{"compound": "S1 Se1 Si1", "space_group": "I2₁2₁2₁", "method": "PBE", "elastic Debye temperature [K]": 261.2}
{"compound": "Zr8SiCN6", "space_group": "C2/m", "method": "PET-MAD-S 1.6 (machine-learned potential)", "elastic Debye temperature [K]": 594.6}
{"compound": "Pt2 S3 Se3 Sn2 Te2", "space_group": "Pm", "method": "MACE-MPA-0 (machine-learned potential)", "remark": "doubtful: it relaxed to a cell whose proportions differ from the given one's by over 8%", "elastic Debye temperature [K]": 142.8}
{"compound": "Al1 Ga2 In1 O6", "space_group": "Cm", "method": "MACE-MPA-0 (machine-learned potential)", "elastic Debye temperature [K]": 506.6}
{"compound": "Si6 Ta2 Ti1", "space_group": "C222", "method": "PBE", "elastic Debye temperature [K]": 581.1}
{"compound": "Hf2 Ni1 Pt1 Sn2", "space_group": "R3m", "method": "PBEsol", "elastic Debye temperature [K]": 309.2}
{"compound": "ordered RuGe₀.₅Si₀.₅", "space_group": "P2₁", "method": "PBEsol", "elastic Debye temperature [K]": 455.4}
{"compound": "Ca1 Ir1 S3", "space_group": "Cmcm", "method": "SevenNet-l3i5 (machine-learned potential)", "elastic Debye temperature [K]": 282.1}
{"compound": "Co4 Fe8 Ni1 Pd3", "space_group": "Pmm2", "method": "PET-OMat-S (machine-learned potential)", "elastic Debye temperature [K]": 270.0}
{"compound": "InGa4As5", "space_group": "Imm2", "method": "SevenNet-l3i5 (machine-learned potential)", "elastic Debye temperature [K]": 267.7}
{"compound": "Ag1 Br2 Cl4 Cs2 In1", "space_group": "I4/mmm", "method": "MACE-MPA-0 (machine-learned potential)", "elastic Debye temperature [K]": 150.3}
{"compound": "Ag1 C4 Li3 Mg2 O12", "space_group": "P1", "method": "SevenNet-l3i5 (machine-learned potential)", "elastic Debye temperature [K]": 369.1}
{"compound": "Br5 Ca2 Cl1 Cs2", "space_group": "I4/mmm", "method": "PET-OMat-S+D3(BJ) (machine-learned potential)", "elastic Debye temperature [K]": 187.4}
{"compound": "Ge3 S2 Sn1 Te2", "space_group": "Pm", "method": "SevenNet-l3i5 (machine-learned potential)", "elastic Debye temperature [K]": 149.0}
{"compound": "Sc3AlGa4S12", "space_group": "R3", "method": "PET-OMat-S (machine-learned potential)", "elastic Debye temperature [K]": 278.7}
{"compound": "Ca1 Mg1 Se8 Sn2 Zn2", "space_group": "C2", "method": "PET-MAD-S 1.6 (machine-learned potential)", "elastic Debye temperature [K]": 179.2}
{"compound": "Ag2 Ga1 In1 Te4", "space_group": "I4̄", "method": "LDA", "elastic Debye temperature [K]": 176.7}
{"compound": "WAlN2", "space_group": "P3m1", "method": "PBEsol", "elastic Debye temperature [K]": 506.3}
{"compound": "Al1 In1 N3 Sc1", "space_group": "P2₁/m", "method": "MACE-MPA-0+D3(BJ) (machine-learned potential)", "elastic Debye temperature [K]": 690.0}
{"compound": "In2Sc3GaN6", "space_group": "Cm", "method": "MACE-MPA-0 (machine-learned potential)", "elastic Debye temperature [K]": 431.5}
{"compound": "ScAl3N4", "space_group": "Pm-3m", "method": "MACE-MPA-0 (machine-learned potential)", "elastic Debye temperature [K]": 956.4}
{"compound": "ordered Ta₀.₅Nb₀.₅Te₄", "space_group": "P422", "method": "PBEsol", "elastic Debye temperature [K]": 184.2}
{"compound": "Ga1 In1 S3", "space_group": "R3̄", "method": "PBEsol", "elastic Debye temperature [K]": 304.9}
{"compound": "In1 O3 Sc1", "space_group": "R3̄", "method": "r2SCAN+rVV10", "elastic Debye temperature [K]": 536.9}